hydroxylated α-cristobalite SiO₂(101) (single silanols, 4.9 OH/nm²), band of the O-H stretch of OH bonded to In (2 modes per cell) at the reacting site before the step In-O-H* + HfCl4 → In-O-HfCl3* + HCl (earlier: InMe3 binds at O-H and loses Me as CH4, then H2O replaces the grafted group's Me with OH, releasing CH4 (twice)), A_cell = 1.6 nm² by rev-vdW-DF2 (remark: not checked against measurements) -> infrared intensity I⊥ (per cell, field perpendicular to the surface plane) 22 km/mol
Si(110) slab with H atoms on the remaining surface sites, band of the Si-H stretch of SiH bonded to three Si (4 modes per cell) beside the reacting site before the step SiCl4(g) → SiCl3* + Cl* (at two bonded surface atoms (bare Si and bare Si)), A_cell = 1.3 nm² by r2SCAN+rVV10 (remark: not checked against measurements) -> infrared intensity I⊥ (per cell, field perpendicular to the surface plane) 37 km/mol